Simulation summary

Compound, Symmetry, Theory, Density of states within about 0.4 eV of the Fermi level [states/eV per atom]
AlB2, #191, r2SCAN-L, 0.122